Calculated properties

HSE06 gives cubic Li4SbF7 in F-43m, No. 216 a theoretical min. direct gap of 5.84 eV.

r²SCAN gives hexagonal PaCsF6 in P63/mmc, No. 194 a V/N of 33.3 Å³/atom.

HSE06 gives RbLi3O2 in C2/m a theoretical band gap of 4.66 eV.

r2SCAN+rVV10 gives triclinic Al4BiSe5 in P1, No. 1 a D_calc of 4.55 g/cc and an atomization energy per atom of 3.89 eV/atom.

r2SCAN+U gives monoclinic AlCoO3 in C2/m, No. 12 a V/N of 9.3 Å³/atom.

r2SCAN+U predicts that tetragonal Fe2MnO3 in P-4m2, No. 115 has a D_calc of 4.75 g/cc.

HSE06 predicts that Ba18Dy7Ga5O36 in P321 (remark: 4f levels left out) has a theoretical band gap of 4.65 eV.

PBE predicts that orthorhombic MnReB in Pnma, No. 62 has a magnetic moment of 0.00 μB/atom.